According to ωB97M-V//ωB97X-D3(BJ), gaseous PtCl3⁻ (anion of: platinum trichloride) has a ground-state spin multiplicity of 1.
At the transition-state theory on r²SCAN+rVV10 level, a single Mo adatom on bare NiAl(110) (remark: this method missed its lab check on barriers; functionals disagree on its spin) shows a rate per path of hopping in the easiest direction (25 °C) of 1.5e+07 s⁻¹, a rate per path of hopping in the easiest direction (100 °C) of 1.6e+08 s⁻¹, a rate per path of hopping in the easiest direction (250 °C) of 2.5e+09 s⁻¹ and a rate per path of hopping in the easiest direction (400 °C) of 1.2e+10 s⁻¹.